YAuS2 in No. 166
functional: r2SCAN meta-GGA
ρ: 5.44 g/cm3
formation energy ΔEcp relative to the most competing phases: 47 meV atom⁻¹
cohesive energy per atom: 4.85 eV atom⁻¹

zinc-blende SiC
functional: GW (G₀W₀@r2SCAN)
calculated electronic band gap: 2.57 eV
experiment: band gap = 2.36 eV (3C, 300 K)

Sc3Te2S2 in No. 12
functional: r2SCAN meta-GGA
ρ: 4.52 g/cm3
formation energy ΔEcp relative to the most competing phases: 51 meV atom⁻¹
cohesive energy per atom: 5.00 eV atom⁻¹
electronic density of states at the Fermi level N(EF): 0.30 per eV per atom

Cs2LiPd3RhTe6 in No. 166
functional: r2SCAN+rVV10
average volume per atom: 29.2 Å^3/atom

RuInGa2 in No. 113
functional: r2SCAN+rVV10
heat of formation: -0.34 eV atom⁻¹

Cs3Rh2Cl9 in No. 194
functional: r2SCAN+rVV10
incompressibility: 16 GPa

RuTeSe in No. 31
functional: r2SCAN meta-GGA
average volume per atom: 20.7 Å^3/atom

ScTiRu2(211) surface in No. 123
functional: DFT (PBEsol)
work function φ: 3.75 eV